Simulation summary

| Formula | Space group | System | Functional | Result |
|---|---|---|---|---|
| Hf₃Se₇TeZr | #156 | - | r2SCAN+D3(BJ) | density of states within about 0.4 eV of the Fermi energy 0.156 states/eV per atom |
| Hf3AlN | Cmcm | F substituting for N, 1 in 6 | HISS | density of states within about 0.4 eV of the Fermi energy 0.374 states/eV per atom |
| Nb14WRh | Cmmm | neutral He interstitial, 32-atom cell | r2SCAN+SOC | density of states within about 0.4 eV of the Fermi energy 0.928 states/eV per atom |
| SrPd4Si | Pmma | - | PBEsol | density of states within about 0.4 eV of the Fermi energy 0.345 states/eV per atom |
| SrPtAu11 | P-1 | Pd substituting for Au (next to 11 Au, 1 Pt and 1 Sr), 1 in 22 | r2SCAN | density of states within about 0.4 eV of the Fermi energy 0.291 states/eV per atom |
| tetragonal perovskite monostrontium ruthenate | #140 | Be substituting for Ru, 1 of 8 replaced | r2SCAN | density of states within about 0.4 eV of the Fermi energy 0.203 states/eV per atom; spin polarisation near the Fermi level -65.85 %; total spin moment ms of the cell 16 μB; maximum local spin moment 1.419 μB |
| TaV₂W₃ | #123 | - | r2SCAN+SOC | density of states within about 0.4 eV of the Fermi energy 0.829 states/eV per atom |
| L12 CoPt₃ | - | Ga substituting for Pt, 16.7% Ga-doped | r2SCAN | density of states within about 0.4 eV of the Fermi energy 0.946 states/eV per atom; spin polarisation near the Fermi level -55.06 %; total spin moment ms of the cell 5.322 μB; maximum local spin moment 2.091 μB |
| BiN₂STi₄ | #187 | - | HSE06 | density of states within about 0.4 eV of the Fermi energy 0.372 states/eV per atom |
| Ba₂PdSr₂ | #123 | neutral H interstitial, 30-atom simulation cell | HSE06 | density of states within about 0.4 eV of the Fermi energy 0.647 states/eV per atom |
| Al₂CuGaIr₂Ti₃ | #38 | neutral Ga-on-Al antisite defect, 27-atom simulation cell | r2SCAN+SOC | density of states within about 0.4 eV of the Fermi energy 0.479 states/eV per atom |
| AgGa₂La₂ | #12 | neutral La-on-Ag antisite defect, 30-atom simulation cell | r2SCAN+SOC | density of states within about 0.4 eV of the Fermi energy 0.759 states/eV per atom |
| GePd₄Pt₂Si₂ | #1 | Ni substituting for Pt (3-fold site), 1 of 6 replaced | r2SCAN | density of states within about 0.4 eV of the Fermi energy 0.219 states/eV per atom |
| AgNbPd₁₄ | #123 | Pt substituting for Pd (site 1 of 5), 1 of 28 replaced | PBEsol | density of states within about 0.4 eV of the Fermi energy 1.110 states/eV per atom |
| Rh₃Ti₅ | #229 | - | PBEsol | density of states within about 0.4 eV of the Fermi energy 1.050 states/eV per atom |
| NTiZr | #59 | C substituting for N, 1 of 8 replaced | HISS | density of states within about 0.4 eV of the Fermi energy 0.479 states/eV per atom |
| CuTi₃ | #123 | - | r2SCAN+rVV10 | density of states within about 0.4 eV of the Fermi energy 0.952 states/eV per atom |
| Al₆CuPt₃ | #156 | - | HISS | density of states within about 0.4 eV of the Fermi energy 0.146 states/eV per atom |
| AgNb₆Pt | #200 | Au substituting for Pt, 1 of 4 replaced | HSE06 | density of states within about 0.4 eV of the Fermi energy 0.883 states/eV per atom |
| Sc6MnAs2 | P-62m | neutral H interstitial, 27-atom cell | HSE06 | density of states within about 0.4 eV of the Fermi energy 0.594 states/eV per atom |
| Al₆TiW | #12 | neutral Ti-on-Al antisite defect (next to 8 Al, 1 Ti and 3 W), 24-atom simulation cell | rev-vdW-DF2 | density of states within about 0.4 eV of the Fermi energy 0.424 states/eV per atom |
| Hf₃S₃Se₇Ta₂ | #156 | - | rVV10 | density of states within about 0.4 eV of the Fermi energy 0.350 states/eV per atom |
| Ta4InC2As | P-6m2 | neutral In vacancy, 32-atom cell | r2SCAN+SOC | density of states within about 0.4 eV of the Fermi energy 0.347 states/eV per atom |
| As₂FeHf₄Zr₂ | #38 | - | PBEsol | density of states within about 0.4 eV of the Fermi energy 0.809 states/eV per atom; G_VRH 76.81 GPa; Young's modulus (Voigt–Reuss–Hill average) 195.4 GPa; largest normal-mode wavenumber at the simulation cell's Brillouin-zone center 234.7 cm⁻¹; energy relative to the composition-weighted average of Zr₆FeAs₂ and Hf₆FeAs₂ in their P6̄2m forms 25.67 meV per atom; νH 0.272 |